First-principles data

Within EAM (force field), tetragonal CuPtCo (100) in I4mm (slab thickness = 6.7 Å) is found to have a surface formation energy of 2.5 J/m2.

Within GGA-PBEsol, Be2Si2NAs3 in C2 is found to have an optical transition energy (median) of 4.278 eV.